DFT results

Task: estimate the HSE06 result for N on the O site in ScVO<sub>4</sub> (scandium vanadate) (Cmcm, No. 63) (Wyckoff position 8g (0.24, 0.98, 0.25)).
Answer: ε(+/0) − E<sub>v</sub> 1.31 eV, donor ionization energy (+/0) 3.32 eV, acceptor ionization energy (0/-) 2.26 eV and E<sub>c</sub> − ε(0/-) 2.36 eV